DFT results

HSE06 predicts that the (Zn_{Si} + Zn_{Si}) complex in diamond cubic elemental silicon (Fd-3m, no. 227) (charge +1, spin 1/2, about C2h symmetry, nucleus: Si with 4 Si at 2.33 to 2.36 Å, 3.81 Å from the atom with the most spin, mean of 4 alike) (remark: probably depends on the cell's size; sensitive to the k-mesh; the isotropic part lacks core polarization) has a Si-29 contact hyperfine constant of 1.25 MHz and a b(²⁹Si) (A∥ = a + 2b) of -1.95 MHz.
HSE06 gives the (As_{Si} + O_{C}) complex in 4H-carborundum (4H polytype, charge +2, spin 1/2, on the hexagonal site of C and the quasi-cubic site of Si, about Cs symmetry, nucleus: Si with 4 C at 1.87 to 1.89 Å, 2.98 Å from the atom with the most spin) (remark: the isotropic part lacks core polarization) a Si-29 contact hyperfine constant of -21.5 MHz and a b(²⁹Si) (A∥ = a + 2b) of -3.22 MHz.
DD-PBE0 on HSE06 geometries predicts that the (Vac_{N} + Vac_{Si}) complex in beta-trisilicon tetranitride (charge 0, spin 1/2, on the N site with 3 Si at a mean 1.73 Å, about Cs symmetry, nucleus: Si with 4 N at 1.63 to 1.77 Å, 4.28 Å from the atom with the most spin, mean of 2 alike) (remark: the isotropic part lacks core polarization) has a Si-29 contact hyperfine constant of 1.59 MHz and a b(²⁹Si) (A∥ = a + 2b) of -0.41 MHz.
DD-PBE0 on HSE06 geometries predicts that the (Ga_{Si} + N_{O}) complex in α-quartz silicon(IV) oxide (P3221, no. 154) (charge 0, spin 1, about C1 symmetry, nucleus: Si with 3 O at 1.59 Å and 1 N at 1.77 Å, 1.77 Å from the atom with the most spin) (remark: the isotropic part lacks core polarization) has a Si-29 contact hyperfine constant of 28.6 MHz and a b(²⁹Si) (A∥ = a + 2b) of -0.80 MHz.